Simulation summary

Task: estimate the DFT (PBEsol) result for a free-standing (111) slab, 2.2 nm thick, of nickel (space group Fm-3m, #225) (number of atomic layers N = 11) (remark: not checked against measurements).
Answer: energy per atom relative to the bulk crystal at 0 K 0.135 eV/atom and excess energy per unit nominal surface area at 0 K 2.30 J m-2